First-principles data

compound	space group	case	theory	remark	E_vac − E_CBM [eV]
tetragonal CdHg2S3 (100)	I-4m2, #119	6.2 Å film	optB88-vdW	-	4.58
Ga4TeSeS2	-	Sb substituting for Se in a sheet, 1 in 4	MS1	doubtful	5.16
orthorhombic YCuO3 (100)	Pnma, #62	9.3 Å film	HSE12	-	4.91
hexagonal SrAgBi (11-20)	P63mc, #186	4.9 Å film	GGA-PBEsol	-	3.32
monoclinic ordered MgBr0.5I1.5	Pm, #6	free-standing 2D crystal, 2 layers	r²SCAN+D3(BJ)	-	2.40
α-cristobalite GeO2 (001)	-	10.8 Å film	LDA	-	6.14
Y2Sc5N7	C2/m	(100) surface, 10.2 Å film	TASK	-	1.12
cubic Rb2NaRhF6 (110)	Fm-3m, #225	9.0 Å film	HISS	-	2.33
monoclinic RbSiH3 (001)	P21/m, #11	13.2 Å film	HSE06	-	1.68
Sn2Si5	C2/m	(001) surface, 9.2 Å film, hydrogen-capped	r²SCAN	-	3.92
hexagonal CmCl3 (0001)	P63/m, #176	8.2 Å film	optPBE-vdW	-	4.47
Pb4SSe3	P21/m	(100) surface, 8.6 Å film	HSE06	-	3.23
orthorhombic LaSe2 (100)	Immm, #71	8.6 Å film	GGA-PBEsol	-	4.24
Li2PtH6	Fm-3m	(111) surface, 15.3 Å film	TASK	-	2.29
monoclinic In2B2As3Sb (010)	Cm, #8	7.4 Å film	HSE06	-	4.12
monoclinic Tl2CO3 (001)	C2/m, #12	12.8 Å film	HSE06	-	2.20